Simulation summary

With SevenNet-l3i5 (machine-learned potential), we obtain for W3AlN4 (space group Fmm2) a formation enthalpy of -0.22 eV atom⁻¹.

Calculations on Mn2Au5Si (space group Pbam) with r2SCAN yield a formation enthalpy of -0.11 eV atom⁻¹.

With PBEsol, we obtain for Ba4N2HCl (space group R-3m) (remark: doubtful: two programs disagree under PBEsol) a formation enthalpy of -1.03 eV atom⁻¹.

Calculations on BiAsS (space group Pnma) with PET-OMAD-S (machine-learned potential) yield a formation enthalpy of -0.17 eV atom⁻¹.

With r2SCAN, we obtain for V7Ag (space group I4/mmm) (remark: doubtful: the average over energy may be far from the value at the Fermi level itself, and can even change the other way) an electronic DOS in a window of about ±0.2 eV centered on the Fermi energy of 1.013 states/eV per atom.

With PET-MAD-S 1.6 (machine-learned potential), we obtain for La4GeSi3 (space group Pmm2) (-1.5% biaxial strain in the (001) plane) a volume of 25.3 Å3/atom.

Calculations on AgAuSn (space group F-43m) with PBEsol yield a formation enthalpy of -0.08 eV atom⁻¹.

With PBEsol, we obtain for B4P3Bi (space group I-42m) an electron effective mass of 0.21 m0.

With HSE03, we obtain for FePtNi3 (space group Imm2) an electronic DOS in a window of about ±0.2 eV centered on the Fermi energy of 0.421 states/eV per atom, a spin polarization near the Fermi level of -49.49 % and a maximum spin magnetic moment on a single atom of 3.418 μB.

Calculations on In2Al4N3P3 (space group P3m1) with HSE06 yield a calculated E_gap of 0.00 eV.

Calculations on BaSrLaTaO6 (space group Cm) (+3% uniaxial strain along [001], other dimensions held) with r2SCAN yield an electron effective mass of 0.92 m0.

Calculations on VTi5ZrN7 (space group R3m) with PBEsol yield a crystal density of 5.978 g/cm3, a nearest-neighbor distance averaged over all atoms of 2.106 Å, a unit cell dimension a of 2.998 Å, a unit-cell parameter c of 51.33 Å and a V-site bond length averaged over the 6 nearest neighbours of 2.072 Å.